* lanthanum cobalt technetium oxide (LaCoTcO6) [P312]: HSE calculated smallest direct band-gap energy Eg,dir 1.82 eV